First-principles data

r2SCAN molecular dynamics gives one impact of a neutral 4 eV Xe atom on clean Pt(111) (incidence angle 45° from the surface normal, impact parameters 1.61 and 0.84 Å to two top-layer Pt atoms, slab at 0 K, depth measured from the topmost host atom, positive inward) (remark: one trajectory, not a mean) a distance of the incident particle from the nearest target atom 142.4 fs into the simulation of 2.31 Å, a distance of the incident particle from the nearest target atom 178.4 fs into the simulation of 2.88 Å, a distance of the incident particle from the nearest target atom 244.4 fs into the simulation of 3.14 Å, a distance of the incident particle from the nearest target atom 304.4 fs into the simulation of 3.73 Å, a distance of the incident particle from the nearest target atom 334.4 fs into the simulation of 4.07 Å and a distance of the incident particle from the nearest target atom 394.4 fs into the simulation of 4.55 Å.
r2SCAN molecular dynamics gives one impact of a neutral 5 eV H atom on rearranged form of amorphous Al2O3 with F (incident along the normal, aimed at a point 0.1 Å from the highest Al atom, on a line that passes 0.84 Å from F 1.3 Å above the top and 0.10 Å from Al at the top, slab at 0 K, depths below the host's highest atom, negative above it) (remark: one trajectory, not a mean; a learned potential made the glass) a distance of the incident particle from the nearest target atom 0.3 fs into the simulation of 2.84 Å, a distance of the incident particle from the nearest target atom 2.3 fs into the simulation of 2.24 Å, a distance of the incident particle from the nearest target atom 4.4 fs into the simulation of 1.68 Å, a distance of the incident particle from the nearest target atom 6.5 fs into the simulation of 1.22 Å, a distance of the incident particle from the nearest target atom 9.1 fs into the simulation of 1.06 Å and a distance of the incident particle from the nearest target atom 11.4 fs into the simulation of 1.32 Å.
r2SCAN molecular dynamics gives one impact of a neutral 25 eV Ar atom on Si(110), with one H on each top Si atom (incident along the normal, aimed at a point 0.1 Å from the highest Si atom, on a line that passes 0.91 Å from H 1.2 Å above the top and 0.10 Å from Si at the top, slab at 0 K, depths below the host's highest atom, negative above it) (remark: one trajectory, not a mean) a distance of the incident particle from the nearest target atom 1.2 fs into the simulation of 2.97 Å, a distance of the incident particle from the nearest target atom 7.1 fs into the simulation of 2.38 Å, a distance of the incident particle from the nearest target atom 13.1 fs into the simulation of 1.96 Å, a distance of the incident particle from the nearest target atom 19.7 fs into the simulation of 2.09 Å, a distance of the incident particle from the nearest target atom 26.9 fs into the simulation of 1.59 Å and a distance of the incident particle from the nearest target atom 28.4 fs into the simulation of 1.56 Å.
r2SCAN molecular dynamics gives one impact of a neutral 15 eV Ar atom on GaN(0001) covered with ¾ Cl per top-layer Ga (normal incidence, impact parameters 1.42 Å to Cl (1.8 Å above the surface) and 0.16 Å to Ga (0.1 Å below), slab at 0 K, depth measured from the topmost host atom, positive inward) (remark: one trajectory, not a mean) a distance of the incident particle from the nearest target atom 46.4 fs into the simulation of 2.34 Å, a distance of the incident particle from the nearest target atom 63.1 fs into the simulation of 2.02 Å, a distance of the incident particle from the nearest target atom 127.7 fs into the simulation of 2.94 Å, a distance of the incident particle from the nearest target atom 150.1 fs into the simulation of 3.12 Å, a distance of the incident particle from the nearest target atom 169.8 fs into the simulation of 3.21 Å and a distance of the incident particle from the nearest target atom 209.1 fs into the simulation of 3.57 Å.
r2SCAN molecular dynamics predicts that one impact of a neutral 25 eV He atom on clean W(100) (normal impact, aim point at in-plane distances of 1.21 and 1.58 Å from two outermost-layer W atoms, sample at 0 K, depths referenced to the topmost host atom, negative outward) (remark: one trajectory, not a mean) has a distance of the incident particle from the nearest target atom 12.8 fs into the simulation of 1.37 Å, a distance of the incident particle from the nearest target atom 15.2 fs into the simulation of 1.41 Å, a distance of the incident particle from the nearest target atom 54.7 fs into the simulation of 1.49 Å, a distance of the incident particle from the nearest target atom 69.3 fs into the simulation of 1.09 Å, a distance of the incident particle from the nearest target atom 106.1 fs into the simulation of 1.62 Å and a distance of the incident particle from the nearest target atom 210.7 fs into the simulation of 1.55 Å.
r2SCAN molecular dynamics predicts that one impact of a neutral 15 eV Ar atom on bare MgO(100) surface (at normal incidence, aiming point 0.1 Å from the highest-lying atom (O), impact line 0.09 Å from top O and 0.10 Å from Mg 2.1 Å deeper than the top, slab temperature 0 K, depths taken below the host's highest atom, negative above it) (remark: one trajectory, not a mean) has a distance of the incident particle from the nearest target atom 1.3 fs into the simulation of 3.54 Å, a distance of the incident particle from the nearest target atom 8.9 fs into the simulation of 2.89 Å, a distance of the incident particle from the nearest target atom 16.7 fs into the simulation of 2.27 Å, a distance of the incident particle from the nearest target atom 25.2 fs into the simulation of 1.81 Å, a distance of the incident particle from the nearest target atom 27.3 fs into the simulation of 1.80 Å and a distance of the incident particle from the nearest target atom 52.2 fs into the simulation of 2.08 Å.
r2SCAN molecular dynamics gives one impact of a neutral 25 eV He atom on rearranged a-Si3N4 slab with NH2 and NH species (perpendicular impact on a slab at 0 K, lateral offsets of 1.12 Å from N lying 4.2 Å below the uppermost host atom and 0.41 Å from Si lying 5.2 Å below it, depth negative above that atom) (remark: the pseudopotentials make the closest collision's repulsion too low; one trajectory, not a mean; a learned potential made the glass) a distance of the incident particle from the nearest target atom 0.4 fs into the simulation of 2.84 Å, a distance of the incident particle from the nearest target atom 2.2 fs into the simulation of 2.46 Å, a distance of the incident particle from the nearest target atom 4.1 fs into the simulation of 2.20 Å, a distance of the incident particle from the nearest target atom 6 fs into the simulation of 2.12 Å, a distance of the incident particle from the nearest target atom 7.9 fs into the simulation of 2.24 Å and a distance of the incident particle from the nearest target atom 9.8 fs into the simulation of 2.12 Å.
r2SCAN molecular dynamics gives one impact of a neutral 50 eV Ar atom on clean Ru(0001) (launched straight down at a 0 K slab, toward a spot 0.1 Å from the middle of the widest space between top atoms, on a line 1.46 Å from one top Ru and 1.58 Å from a second, depths counted down from the highest host atom, negative values lying above it) (remark: one trajectory, not a mean) a distance of the incident particle from the nearest target atom 28.8 fs into the simulation of 1.66 Å, a distance of the incident particle from the nearest target atom 38.7 fs into the simulation of 1.52 Å, a distance of the incident particle from the nearest target atom 59.6 fs into the simulation of 2.49 Å, a distance of the incident particle from the nearest target atom 87.7 fs into the simulation of 2.87 Å, a distance of the incident particle from the nearest target atom 114 fs into the simulation of 3.44 Å and a distance of the incident particle from the nearest target atom 140.1 fs into the simulation of 4.31 Å.
r2SCAN molecular dynamics gives one impact of a neutral 25 eV Ar atom on bare a-InGaZnO4 surface (perpendicular impact on a slab at 0 K, lateral offsets of 1.57 Å from Ga lying 1.9 Å below the uppermost host atom and 1.76 Å from O lying 2.2 Å below it, depth negative above that atom) (remark: one trajectory, not a mean; a learned potential made the glass) a distance of the incident particle from the nearest target atom 31.7 fs into the simulation of 1.84 Å, a distance of the incident particle from the nearest target atom 38.5 fs into the simulation of 2.17 Å, a distance of the incident particle from the nearest target atom 60.5 fs into the simulation of 1.90 Å, a distance of the incident particle from the nearest target atom 100.4 fs into the simulation of 2.44 Å, a distance of the incident particle from the nearest target atom 155.4 fs into the simulation of 2.42 Å and a distance of the incident particle from the nearest target atom 255.9 fs into the simulation of 2.53 Å.
r2SCAN molecular dynamics predicts that one impact of a neutral 75 eV Ar atom on bare Mo(110) (incident along the normal, aimed at a point 0.1 Å from the middle of the widest gap between the top atoms, on a line that passes 1.56 Å from Mo at the top and 1.72 Å from Mo at the top, slab at 0 K, depths below the host's highest atom, negative above it) (remark: one trajectory, not a mean) has a distance of the incident particle from the nearest target atom 305.7 fs into the simulation of 4.54 Å.